DD-r2SCAN run on wurtzite gallium nitride, substitutional S impurity at the N site neighboring a substitutional F impurity at the N site, total spin moment of 0 μB in the +3 charge state and 1 μB in the +2 charge state, with a metastable structure in the +3 charge state (remark: one charge is never the lowest (negative U); the pair isn't bound at some charges; one vibration describes it poorly; such barriers missed their lab check, and real ones can be far lower) finished: height of the crossing point above the initial-state minimum in the configuration coordinate diagram, hole capture at q = +2 = 0.16 eV
DFT (r2SCAN) run on a-Ga₂O₃, Ga atom (bonded to 4 O at 1.82 to 1.88 Å), quenched structure 8, no defects (remark: such values missed their lab check; a learned potential made the glass) finished: ⁷¹Ga quadrupole coupling C_Q (eQV_zz/h) = 11.7 MHz, quadrupolar asymmetry parameter ηQ = 0.85
DFT (r2SCAN) run on cubic tantalum carbide (TaC) in Fm3̄m, isolated [110] nanowire with a diameter of 0.42 nm, made, modeled as a periodic Ta₂C₂ cell of 4 atoms (remark: this method missed its lab check on elements' work functions; magnetic here, unlike the bulk, perhaps spuriously; counted from a Fermi level inside its gap) finished: electron work function = 4.20 eV
hybrid DFT (HSE06) run on an N vacancy with added H near the interface of Si3N4 on Si(001), 2.1 Å into the amorphous Si3N4 from interface 1 (remark: one site in one model) finished: total spin magnetic moment (q = +1) = 1 Bohr magnetons, nearest-neighbor distance of the H atom, to Si, charge state +1 = 1.542 Å, IAO charge of the H atom, charge state +1 = -0.18 e, largest Hirshfeld-projected spin on any one atom, an Si atom, charge state +1 = 0.45 Bohr magnetons
DFT-PBEsol run on SiO₂(101) (α-cristobalite, 4.9 single silanols/nm²), band of the O-H stretch of weakly hydrogen-bonded OH bonded to Si (the lower in wavenumber of 2 such; 2 modes per cell) at the reacting site before the step O-H* + SiMe3(OEt) → O-SiMe2(OEt)* + CH4, lateral cell size 1.6 nm² (remark: not checked against measurements) finished: IR intensity per cell with the field normal to the surface = 29 km/mol
harmonic transition-state theory on r2SCAN+rVV10//rev-vdW-DF2 run on decomposition of surface-bound MoF₆ to surface-bound MoF₅ and F on Mo(110) with 23.2 coadsorbed B atoms per nm², simulation cell of 1.12 nm² in the surface plane (remark: the same calculation in rev-vdW-DF2 missed its lab check on clean surfaces' barriers; only an estimate, as no saddle converged) finished: log₁₀ of the forward rate constant kf (s⁻¹) at 200 °C = 11.0, log₁₀ of the forward rate constant kf (s⁻¹) at 300 °C = 11.4, log₁₀ of the forward rate constant kf (s⁻¹) at 400 °C = 11.6, log10 γ at 300 °C, γ = reaction probability per gas-surface collision = 0.0
hybrid DFT (HSE06) run on zinc-blende GaAs in F-43m, Mg on Ga's site next to a vacancy of As, charge +1, spin 1/2, about C3v symmetry, nucleus: Ga with 3 As at 2.42 to 2.43 Å, with the most spin, mean of 3 alike (remark: this charge is never the stable one; not fully relaxed; the isotropic part lacks core polarization) finished: ⁶⁹Ga principal hyperfine coupling constant (smallest in magnitude) = 35.3 MHz, gallium-69 hyperfine parameter along the principal axis of second-strongest coupling = 35.6 MHz, ⁶⁹Ga principal hyperfine coupling constant (largest in magnitude) = 124 MHz
rev-vdW-DF2 on r2SCAN+rVV10 geometries run on Nb₂O₅ (amorphous), one triplet O2 molecule (remark: not checked against measurements; a learned potential made the glass; the search can miss sites where the gas takes an electron or reacts; in some cells what the saddle joins is unconfirmed, or the top is approximate, as no saddle converged, or a lower path may be missing) finished: energy barrier for permeation from the gas phase to the highest saddle point on the most favourable path through the glass, median across 5 simulation cells = 1.55 eV
rev-vdW-DF2 with HSE06 band edges run on HfZrO4 in P-1, Li on Hf's site, an ordered alloy, with the pure elements as reservoirs (remark: not checked against measurements) finished: E_form (EF at midgap) = 6.77 eV, thermodynamically stable charge state at EF = E_VBM + Eg/2 = -3 e
r2SCAN-D4//ωB97X-D3(BJ) run on the gas-phase protolysis Pt(CH3)2CpI + HI → Pt(CH3)CpI2 + CH4 (remark: the same calculation in ωB97M-V missed its lab check on activation energies) finished: singlet TS enthalpy at 298 K with respect to the isolated reactants (step 1 of 2) = 92.4 kJ mol⁻¹
PBEsol ΔSCF on HSE06 geometries run on Al₂O₃/Al₀.₂₅Ga₀.₇₅N(0001) interface, N atom (bonded to 2 Al at 1.87 to 1.89 Å and 2 Ga at 1.95 to 1.99 Å; 3.3 Å from the defect's centre; 4.1 Å into the Al0.25Ga0.75N from the interface at the Ga face (0001) of Al0.25Ga0.75N) at an N vacancy (charge -1; 4.0 Å into the Al0.25Ga0.75N from the interface at the Ga face (0001) of Al0.25Ga0.75N) in a stack (remark: atoms' shifts narrowly missed their lab check; one small model of the interface; the glass has partly ordered) finished: N 1s CLS vs. the same atom with the defect absent = -0.73 eV, initial-state N 1s binding energy shift relative to the same atom in the defect-free structure = -0.53 eV, final-state contribution to the N 1s core-level shift relative to the same atom without the defect = -0.20 eV
CCSD(T)//ωB97X-D3(BJ) run on the gas-phase ligand exchange TaH2Cl3 + SiH4 → TaH3Cl2 + SiH3Cl (remark: not checked against measurements; its basis overbinds saddles with such heavy atoms, so the barrier is probably too low) finished: enthalpy barrier at 298 K with respect to the free reactants on the singlet potential energy surface = 75.0 kJ mol⁻¹
DFT (r2SCAN) run on orthorhombic ordered Mg₀.₅Zn₀.₅O in Pmc2₁, interstitial Co, alloy with ordered site occupancies finished: shortest Co–O bond length, q = +2 = 2.05 Å, shortest Co–O bond length, q = +1 = 1.86 Å, shortest Co–O bond length, q = 0 = 1.83 Å
hybrid DFT (HSE06) run on zinc-blende indium phosphide in F4̄3m, substitutional Fe impurity at the In site, charge -1, spin 2, about D2d symmetry, nucleus: In with 4 P at 2.54 to 2.57 Å, 4.12 Å from the atom with the most spin, mean of 4 alike (remark: the isotropic part lacks core polarization) finished: A_iso(¹¹⁵In) = 24.4 MHz, ¹¹⁵In anisotropic HF coupling A_aniso (A∥ = A_iso + 2A_aniso) = 1.28 MHz
DFT (r2SCAN) run on cubic boron nitride (BN) in F4̄3m, decohesion between adjacent (111) planes, interlayer spacing 1.56 Å at the cut, B termination on one face and N on the other (remark: may depend on the slab's thickness) finished: maximum atomic moment m_max in the large-separation limit of rigid cleavage = 0.51 Bohr magnetons
r2SCAN+rVV10 run on HfSiO₄ (amorphous), reaction Hf-O + H2S → Hf-SH + H-O of one molecule with one Hf-O bond, single 2.09 Å bond picked for low TS energy, attacked Hf 6-fold coordinated by O, leaving O 3-fold coordinated by Hf with its other bonds at 97° and 151° to this one (remark: a learned potential made the glass; other bonds change too; the attacked bond doesn't fully break) finished: ΔE_ZPE at the TS (vs. free gas + empty glass) = 0.01 eV, change in zero-point energy on reaction (from the free molecule and the empty glass) = 0.14 eV